First-principles data

We ran r2SCAN on HSE06 geometries on Ca on Zr's site next to Ta on Zr's site in monoclinic ZrO2 [P21/c] (charge 0, spin 1/2, about C1 symmetry, nucleus: Zr with 7 O at 2.04 to 2.27 Å, 2.13 Å from the atom with the most spin) (remark: this charge is never the stable one; the isotropic part lacks core polarization; in a test radical the isotropic part was over 25% off the all-electron value) and found that its axial hyperfine parameter b of ⁹¹Zr (defined by A∥ = a + 2b) is 0.48 MHz.
When Sr on Hf's site in HfZrO4 [Pc] (polar orthorhombic phase, Hf and Zr in alternate (001) planes, charge -1, spin 1/2, about C1 symmetry, nucleus: Zr with 7 O at 2.01 to 2.35 Å, 2.1 Å from the atom with the most spin) is calculated with hybrid DFT (HSE06) (remark: this charge is never the stable one; the isotropic part lacks core polarization), the axial hyperfine parameter b of ⁹¹Zr (defined by A∥ = a + 2b) is 0.89 MHz.